tetragonal Ti₈Co₅Ir₃ (I4/mmm, No. 139) by PET-OMat-S (machine-learned potential) -> elastic Debye temperature 361.6 K